Computed values

According to DFT (PBEsol), hexagonal W$_{2}$CSi [P-6m2, no. 187] has a resistivity times mean free path, ρλ (mean over directions) of 15.23 10⁻¹⁶ Ω m², a resistivity times mean free path, ρλ (in the basal plane) of 19.23 10⁻¹⁶ Ω m², a resistivity times mean free path, ρλ (along c) of 10.76 10⁻¹⁶ Ω m², a Poisson's ratio (Hill average) of 0.252, a longitudinal speed of sound in a polycrystal of 6.281 km/s and a transverse speed of sound in a polycrystal of 3.615 km/s.
At the DFT (PBEsol) level, HfSiC2 [P3m1] (-1.6% biaxial strain in the (0001) plane) shows a shear modulus (Hill average) of 55.01 GPa, a Young's modulus (Hill average) of 149.9 GPa, an elastic constant C11 of 304.7 GPa, an elastic constant C12 of 104.2 GPa and an elastic constant C13 of 135.8 GPa.